Calculated properties

DD-RSH-CAM gives bismuth-site copper (Cu_Bi) in rhombohedral Bi2Se3 (R-3m) a minimum Cu–Se interatomic distance in charge state -1 of 2.57 angstrom, an off-center displacement of Cu (charge state -1) of 0.17 angstrom, a minimum Cu–Se interatomic distance in charge state -2 of 2.44 angstrom and an off-center displacement of Cu (charge state -2) of 1.10 angstrom.